Simulation summary

h-BN (space group P63/mmc), vanadium (V, which isn't a vacancy) on B's site by HSE06 (remark: a charge may not be stable; this method missed its lab check) -> highest stable charge 2 e
monoclinic Ga2O3, H interstitial adjacent to a vacancy on the O sublattice, charge +1, on the O site with 3 Ga at 1.84 to 1.94 Å, atom: Ga with 1 H at 1.62 Å and 3 O at 1.84 to 1.86 Å, 1.6 Å from the defect by PBEsol ΔSCF on r²SCAN geometries (remark: such values missed their lab check, which had only other elements; the H fills the vacancy) -> core-level Ga 2p binding-energy shift (relative to the same site in the perfect crystal) 0.40 eV, core-level Ga 2p binding-energy shift (relative to the mean over Ga's sites in the perfect crystal) 0.47 eV
rhombohedral NbLiO3 (space group R3c), LiNbO3-type, (11-20)[1-100] shear, other stress components relaxed by r2SCAN -> strain energy (at 17.5% shear strain) 63.7 meV/atom, strain energy (at 19.2% shear strain) 73.9 meV/atom, strain energy (at 21% shear strain) 81.3 meV/atom
bare Mo(110), C atom (bonded to 2 H, C and Ga, and to Mo of the surface; one of 2 alike) of intact adsorbed GaEt3, coverage 0.89 per nm² by PBEsol ΔSCF on r²SCAN+rVV10 geometries (remark: its lab check passed, but had no case like this; at best metastable, as a reacted form is lower) -> core-level C 1s binding energy (from the Fermi level, calibrated to one measured line) 283.84 eV